Simulation summary

| compound | space group | case | theory | remark | result |
|---|---|---|---|---|---|
| tetragonal intermetallic Co₃Ag₂Cu₂ | I4mm, no. 107 | - | HISS | - | DOS within ~0.2 eV of E_F 0.224 states/eV per atom; near-E_F spin polarization -9.46 %; max. atomic spin moment m_s 2.319 μB |
| monoclinic UCrO₄ (uranium chromium oxide) | P2₁/c, no. 14 | (0 0 1) facet, film thickness 8.0 Å | PBEsol | - | mean nearest-neighbour (NN) spacing 1.949 angstrom; separation of the film's two opposite outermost atomic planes 6.637 angstrom; shortest interatomic distance d_min 1.855 angstrom |
| Ti13Si3 | Pmm2 | - | HSE03 | - | DOS within ~0.4 eV of E_F 0.751 states/eV per atom |
| trigonal CsVMo₂O₈ (cesium vanadium molybdenum oxide) | P3̄m1, no. 164 | - | PBEsol+DMFT | - | max. long-lived d moment (PM state) 1.851 μB; largest unscreened (instantaneous) d-shell local moment 2.115 μB |
| HgN2 | C2/m | - | SOGGA | doubtful | formation enthalpy 0.12 eV atom⁻¹ |
| monoclinic Tl₂ReCl₂Br₄ | C2/m, no. 12 | - | PBEsol | not the ground state | formation enthalpy -0.75 eV atom⁻¹ |
| monoclinic Hf₂SnS₅Se | Cm, no. 8 | 2D form, 1 ML | rVV10 | - | cleaving energy 0.34 J/m² |
| monoclinic V₃PtN (vanadium platinum nitride) | C2/m, no. 12 | (1 0 0) facet, film thickness 13.2 Å | HSE06 | - | DOS within ~0.2 eV of E_F 0.539 states/eV per atom |
| trigonal PdNi₅PtGe₄ (palladium nickel platinum germanide) | P3m1, no. 156 | Al atom occupying a Ge lattice site (8-fold site), 1/12 substitution | PBEsol | - | DOS within ~0.4 eV of E_F 0.537 states/eV per atom |
| tetragonal MnGa₂Se₄ (manganese gallium selenide) | I4̄, no. 82 | Al atom occupying a Mn lattice site, 1/5 substitution | r2SCAN+rVV10 | - | net μ_spin per cell 19.07 μB; max. atomic spin moment m_s 4.301 μB |
| trigonal BaMgBiH (barium magnesium bismuth hydride) | P3m1, no. 156 | (112̄0) facet, film thickness 12.0 Å | HSE06 | - | theoretical direct band gap 1.763 eV |
| hexagonal intermetallic Sc₃Zr(112̄0) surface | P6̄m2, no. 187 | film thickness 4.9 Å | r2SCAN | - | γ_surf 1.38 J/m² |